Computed values

Formula, System, Method, Remark, A_iso(⁶⁹Ga) [MHz], ⁶⁹Ga hyperfine tensor eigenvalue closest to zero [MHz], Intermediate-magnitude principal value of the ⁶⁹Ga hyperfine tensor [MHz], Principal value of A(⁶⁹Ga) with the largest magnitude [MHz]
amorphous InGaZnO4 (a-InGaZnO4), "Ga atom (neighbours O at 1.79, 1.85 and 1.90 Å; nearest metal Ga at 3.00 Å; 1.89 Å from the defect) with the most spin in its sphere at an O vacancy (charge +1; the missing O was bonded to 1 In, 1 Ga and 2 Zn; nearest metals Ga at 1.9 Å, Zn at 2.2 Å, Zn at 2.3 Å, In at 2.4 Å and Zn at 3.3 Å)", r²SCAN, not checked against measurements; a learned potential made the glass; it may ionize in a larger cell; this method's Ga and In couplings were 30 to 70% too small in two measured radicals; the isotropic part lacks core polarization; this form is never the stable one in HSE06, 1579, 1515, 1517, 1706
amorphous indium gallium zinc oxide with an atomic ratio of In:Ga:Zn = 1:3:2, "Ga atom (neighbours O at 1.79, 1.79 and 1.83 Å; nearest metal In at 2.90 Å; 2.42 Å from the defect) at an O vacancy (charge +1; the missing O was bonded to 2 Ga and 1 Zn; nearest metals Zn at 2.0 Å, Ga at 2.3 Å, Ga at 2.4 Å, Ga at 3.0 Å and In at 3.4 Å)", HSE06 on r2SCAN geometries, not checked against measurements; a learned potential made the glass; this method's Ga and In couplings were 30 to 70% too small in two measured radicals; the isotropic part lacks core polarization; this form is never the stable one in HSE06, 765, 715, 720, 859
a-InGaO (In:Ga = 1:5), "Ga atom (neighbours O at 1.83, 1.84, 1.85 and 1.87 Å; H at 2.13 Å; nearest metal Ga at 2.78 Å; 2.13 Å from the defect) at interstitial H (charge 0; as H on metal; nearest metals Ga at 2.1 Å, Ga at 2.2 Å, Ga at 2.9 Å, Ga at 2.9 Å and In at 3.1 Å)", LAK on r2SCAN geometries, a learned potential made the glass; the structure isn't a minimum in HSE06; the isotropic part lacks core polarization; this form is never the stable one in HSE06, -112, -105, -113, -119
amorphous Ga2O3 (a-Ga2O3), "Ga atom (neighbours O at 1.85, 1.87, 1.95 and 1.96 Å; H at 2.00 Å; nearest metal Ga at 3.12 Å; 1.83 Å from the defect) at an O vacancy holding one H (charge 0; as H on metal; the missing O was bonded to 3 Ga; nearest metals Ga at 1.8 Å, Ga at 2.0 Å, Ga at 2.6 Å, Ga at 2.7 Å and Ga at 3.0 Å)", LAK on r2SCAN geometries, not checked against measurements; a learned potential made the glass; it may ionize in a larger cell; the isotropic part lacks core polarization; this form is never the stable one in HSE06, 276, 270, 271, 288
a-GaZnO (Ga:Zn = 5:1), "Ga atom (neighbours O at 1.87, 1.91, 1.96 and 2.02 Å; H at 1.75 Å; nearest metal Ga at 2.95 Å; 1.75 Å from the defect) at an O vacancy holding one H (charge 0; as H on metal; the missing O was bonded to 3 Ga; nearest metals Ga at 1.3 Å, Ga at 1.7 Å, Ga at 2.8 Å, Ga at 3.3 Å and Ga at 3.5 Å)", HSE06 on r2SCAN geometries, not checked against measurements; a learned potential made the glass; this method's Ga and In couplings were 30 to 70% too small in two measured radicals; the isotropic part lacks core polarization; this form is never the stable one in HSE06, 779, 749, 751, 838
a-InGaO (In:Ga = 1:2), "Ga atom (neighbours O at 1.83, 1.86, 1.89 and 1.98 Å; H at 2.11 Å; nearest metal Ga at 3.08 Å; 2.11 Å from the defect) at interstitial H (charge 0; as H on metal; nearest metals Ga at 2.1 Å, Ga at 2.5 Å, In at 2.5 Å, Ga at 2.6 Å and Ga at 3.1 Å)", r²SCAN, a learned potential made the glass; this method's Ga and In couplings were 30 to 70% too small in two measured radicals; the isotropic part lacks core polarization; this form is never the stable one in HSE06, -130, -122, -134, -135
a-GaZnO (Ga:Zn = 2:1), "Ga atom (neighbours O at 1.80, 1.82 and 1.86 Å; nearest metal Zn at 2.97 Å; 1.78 Å from the defect) at an O vacancy (charge +1; the missing O was bonded to 2 Ga and 1 Zn; nearest metals Ga at 1.7 Å, Ga at 1.8 Å, Zn at 2.2 Å, Zn at 3.0 Å and Ga at 3.0 Å)", r²SCAN, not checked against measurements; a learned potential made the glass; this method's Ga and In couplings were 30 to 70% too small in two measured radicals; the isotropic part lacks core polarization; this form is never the stable one in HSE06, 414, 387, 392, 464
amorphous In-Ga-Zn oxide (In:Ga:Zn = 1:2:1), "Ga atom (neighbours O at 1.82, 1.82, 1.85 and 1.86 Å; nearest metal In at 2.81 Å; 2.46 Å from the defect) at interstitial H (charge 0; as unbonded H; nearest metals Zn at 2.3 Å, Ga at 2.5 Å, Zn at 2.7 Å, Ga at 2.7 Å and In at 2.7 Å)", LAK on r2SCAN geometries, a learned potential made the glass; the isotropic part lacks core polarization; this form is never the stable one in HSE06, -51.7, -49.6, -50.9, -54.7
amorphous In-Ga oxide (In:Ga = 1:1), "Ga atom (neighbours O at 1.82, 1.84, 1.86 and 1.89 Å; nearest metal Ga at 2.82 Å; 2.3 Å from the defect) at interstitial H (charge 0; as H on metal; nearest metals In at 1.9 Å, Ga at 2.3 Å, In at 2.5 Å, Ga at 2.9 Å and In at 3.1 Å)", r²SCAN, a learned potential made the glass; the structure isn't a minimum in HSE06; this method's Ga and In couplings were 30 to 70% too small in two measured radicals; the isotropic part lacks core polarization; this form is never the stable one in HSE06, -57.6, -56.0, -57.1, -59.7
amorphous In-Ga-Zn oxide (In:Ga:Zn = 1:1:2), "Ga atom (neighbours O at 1.82, 1.85 and 1.86 Å; nearest metal Ga at 3.04 Å; 1.89 Å from the defect) with the most spin in its sphere at an O vacancy holding one H (charge 0; as H on metal; the missing O was bonded to 2 Ga and 1 Zn; nearest metals Ga at 1.9 Å, Zn at 2.5 Å, Ga at 2.7 Å, Zn at 3.1 Å and Zn at 3.2 Å)", LAK on r2SCAN geometries, not checked against measurements; a learned potential made the glass; the isotropic part lacks core polarization; this form is never the stable one in HSE06, 2128, 2051, 2052, 2282
amorphous In-Ga-Zn oxide (In:Ga:Zn = 1:3:6), "Ga atom (neighbours O at 1.84, 1.84, 1.85 and 1.87 Å; nearest metal Zn at 2.95 Å; 2.94 Å from the defect) at interstitial H (charge 0; as H on metal; nearest metals Zn at 1.8 Å, Zn at 1.8 Å, Ga at 2.9 Å, Ga at 2.9 Å and Zn at 3.2 Å)", HSE06 on r2SCAN geometries, a learned potential made the glass; the structure isn't a minimum in HSE06; this method's Ga and In couplings were 30 to 70% too small in two measured radicals; the isotropic part lacks core polarization; this form is never the stable one in HSE06, -33.4, -31.9, -33.8, -34.4
amorphous Ga-Zn oxide (Ga:Zn = 1:1), "Ga atom (neighbours O at 1.80, 1.84 and 1.86 Å; nearest metal Zn at 2.84 Å; 2.02 Å from the defect) with the most spin in its sphere at an O vacancy (charge +1; the missing O was bonded to 2 Ga and 2 Zn; nearest metals Zn at 1.9 Å, Ga at 2.0 Å, Ga at 2.5 Å, Zn at 2.6 Å and Zn at 3.1 Å)", HSE06 on r2SCAN geometries, not checked against measurements; a learned potential made the glass; this method's Ga and In couplings were 30 to 70% too small in two measured radicals; the isotropic part lacks core polarization; this form is never the stable one in HSE06, 836, 780, 787, 942